Computed values

| Compound | Space group | Case | Method | Remark | Result |
|---|---|---|---|---|---|
| lanthanum- and tungsten-doped TiO2 anatase (2 La and 1 W in place of titanium in 16 formula units) | - | lowest arrangement found, stress-free, space group P1, the ideal anatase cell's axes a ≤ b, single domain at 0 K and fixed strain | LDA | the same calculation in r2SCAN+rVV10 missed its lab check; the cell is polar, so this may be a frozen ferroelectric's response | lowest principal value of the static dielectric constant κ 23.5; middle eigenvalue of the static dielectric tensor 42.9; largest principal static dielectric constant 52.1 |
| (111)-stacked superlattice of perovskite-structured CaTiO3 and CaZrO3 | - | 3 and 1 cation planes in turn, stress-free, space group P21/c | PBEsol | not checked against measurements | lowest zone-center optical phonon frequency of the 40-atom cell without LO-TO splitting 86 cm^-1; maximum zone-center optical frequency ω_max for the 40-atom cell excluding LO-TO splitting 796 cm^-1 |
| gaseous GaF(OH)2 | - | name: fluorodihydroxogallium | binary-encounter-Bethe (BEB) theory on G0W0 levels//ωB97X-D3(BJ) | not checked against measurements | electron energy E_max at peak ionization cross section 104 eV |
| Ge_2Si≡Ge• defect near the interface of SiO2 on unstrained Si0.25Ge0.75(001) | - | 0.5 Å into the Si0.25Ge0.75 from interface 2, total charge -1, reaction: Ge-H + H in a bond of the channel → bare Ge + H2 | HSE06 + transition-state theory with a kT/h prefactor | one path at one site in one model; the bonds that change differ from those named; the products have a lower arrangement; this method missed its lab check | log10 of the backward rate constant in s⁻¹, including ZPE correction, at 125 °C 8.6; log10 of the backward rate constant in s⁻¹, including ZPE correction, at 400 °C 10.6 |
| adsorbed NH2 on Ru(10-15) bearing 0.6 preadsorbed 4-isopropyltoluene (p-cymene) molecules per nm² | - | 1.69 nm² cell, cymene: p-cymene | RPBE//rev-vdW-DF2 | the same calculation in rev-vdW-DF2 missed its lab check on clean surfaces; the search may have missed a lower arrangement of the layer | formation energy with NH3(g) and H2(g) as reference states -0.72 eV |
| amorphous In-Ga-Zn-O (In:Ga:Zn = 1:3:2) | - | O atom (bonded to 2 Ga and 1 Zn; 3.14 Å from the defect) at an O vacancy (charge +2; the missing O was bonded to 3 Ga; nearest metals Ga at 1.9 Å, Ga at 2.1 Å, Ga at 2.4 Å, Ga at 3.3 Å and Ga at 3.3 Å) | HSE06 on r²SCAN geometries | such values missed their lab check; a learned potential made the glass; includes a lasting rearrangement of the glass | ¹⁷O quadrupole coupling C_Q (eQV_zz/h) 5.70 MHz |
| a-GaZnO (Ga:Zn = 1:1) | - | O atom (neighbours Ga at 1.83 Å (which has 4 O), Ga at 1.85 Å (4 O), Zn at 2.01 Å (3 O); 3.2 Å from the defect) at an O vacancy holding one H (charge +1; as H on metal; the missing O was bonded to 2 Ga and 1 Zn; nearest metals Ga at 1.6 Å, Ga at 2.0 Å, Zn at 2.5 Å, Zn at 3.1 Å and Zn at 3.3 Å) | HSE06 ΔSCF on r²SCAN geometries | not checked against measurements; a learned potential made the glass; without the cell's charged background, about 0.2 eV higher per unit of positive charge | O 1s core-level binding energy shift relative to the O average in the defect-free film 0.64 eV |
| SiMe3(NMe2) adsorbed on bare WC(0001), ending in W | - | coverage 1.14 per nm², intact | vdW-DF2 | the same calculation in r2SCAN+rVV10 missed its lab check; at best metastable, as a reacted form is lower in r2SCAN+rVV10 | adsorption energy, negative when adsorption is favourable -0.64 eV |
| HfZrO4 | Pc | vacancy–gallium complex (V_O–Ga_Hf), polar orthorhombic phase, Hf and Zr in alternate (001) planes, charge 0, spin 1/2, on the O site with 2 Hf and 1 Zr at a mean 2.11 Å, about C1 symmetry, nucleus: O with 1 Hf at 2.03 Å and 2 Zr at 2.04 to 2.13 Å, 2.75 Å from the atom with the most spin | r²SCAN on HSE06 geometries | this charge is never the stable one | e²qQ/h for ¹⁷O -1.13 MHz; atomic spin population (Voronoi partitioning) 0.042 electrons |
| Nb_2 cluster adsorbed on the α-cristobalite SiO2(101) surface at a coverage of 4.9 single silanols/nm² | - | lowest heaped or upright form | r²SCAN+rVV10 | - | shortest Nb-Nb distance in the cluster 2.13 Å; nearest-neighbour distance to surface H 2.24 Å; cluster charge by Bader (QTAIM) partitioning 0.40 e; cluster net spin magnetic moment from Hirshfeld analysis 0.2 μ_B; cluster–substrate binding energy excluding the relaxation of the detached cluster (positive = bound) 1.57 eV |
| gas-phase dissociative electron attachment e⁻ + Cu(nacnac)(CNMe) → Cu(CNMe)⁻ (as loosely held pieces) + nacnac | - | CNMe: methyl isocyanide, nacnac: N,N'-dimethyl-2,4-pentanediiminato | r²SCAN-D4//ωB97X-D3(BJ) | not checked against measurements | thermochemical reaction threshold ΔE(0 K) 3.81 eV |
| F-terminated amorphous HfO2 (6.7 F nm⁻²) | - | P atom (bonded to 3 H, and to Hf of the surface) of intact adsorbed PH3, coverage 0.84 per nm² | PBEsol ΔSCF on r²SCAN+rVV10 geometries | its lab check passed, but had no case like this; one small patch, and a learned potential made the glass; the surface is metastable, as it has a lower form; a bond of the surface opens | EB(P 2p3/2) (adsorbate-free surface E_vac = 0, calibrated to one experimental line) 137.20 eV |
| wurtzite GaN | P63mc | Ge on Ga's site next to a vacancy of N, charge +1, spin 1/2, about C3v symmetry, nucleus: N with 1 Ge at 1.92 Å and 3 Ga at 1.97 Å, 1.92 Å from the atom with the most spin, mean of 3 alike | PBEsol on HSE06 geometries | - | isotropic part of the nitrogen-14 hyperfine tensor 23.4 MHz; ¹⁴N anisotropic hyperfine constant b (A∥ = a + 2b) 3.13 MHz; ¹⁴N NQCC 0.84 MHz; atomic spin population (Voronoi partitioning) 0.067 electrons |
| one Cd atom on free-standing monolayer 1T-ZrS2 with two S vacancies, one in each face and as close as they can be | - | where it lands | r²SCAN+rVV10 | this method missed its lab check | magnitude of z relative to the sheet midplane 2.02 Å |
| amorphous In-Ga oxide (In:Ga = 1:1) | - | O atom (bonded to 2 In and 1 Ga; to 1 In and 2 Ga without the defect; 2.55 Å from the defect) at an O vacancy holding one H (charge +1; as H on metal; the missing O was bonded to 3 In and 1 Ga; nearest metals In at 2.5 Å, In at 2.5 Å, In at 2.7 Å, Ga at 2.7 Å and In at 3.0 Å) | r2SCAN | such values missed their lab check; a learned potential made the glass; includes a lasting rearrangement of the glass | ¹⁷O quadrupole coupling C_Q (eQV_zz/h) 3.73 MHz; asymmetry ηQ of the quadrupole coupling tensor 0.36 |
| 4H-SiC | - | vacancy–boron complex (V_C–B_Si), 4H polytype, charge 0, Cs symmetry | RPBE at r²SCAN's lattice | - | average distance between the defect B atom and 3 neighboring C atoms 1.633 Å |